{"compound": "Be2Ni2CoHf", "space_group": "No. 65", "method": "r2SCAN", "theoretical band gap [eV]": 0.00}
{"compound": "Au2Pt3KRb", "space_group": "No. 166", "system": "no spin", "method": "r2SCAN", "volume [Å³/atom]": 25.2}
{"compound": "Fe2KO4", "space_group": "No. 2", "method": "r2SCAN+U+rVV10", "largest atomic moment [μB]": 3.94, "magnetisation [T]": 0.00, "lead of parallel spins over the best other order [meV per magnetic atom]": -63}
{"compound": "Hg5Sb2Te3", "space_group": "Pmma", "system": "no spin", "method": "r2SCAN", "formation energy [eV/atom]": -0.08}